Simulation summary

Compound & System & Theory & Remark & E(0/-1) − E$_{V}$ in terms of the 4H-SiC valence band edge [eV] & E(0/-2) − E$_{V}$ in terms of the 4H-SiC valence band edge [eV] \\
\hline
regular C-C bond with added S near the SiO$_{2}$/4H-SiC interface (polar faces, model 4) & 1.1 Å into the 4H-SiC from interface 1, the Si face, (0001), of 4H-SiC against SiO2 & HISS & one site in one model; one charge is only metastable; the defect moves or rebonds away from this site; the same calculation in HSE06 missed its lab check & 4.64 & 4.34 \\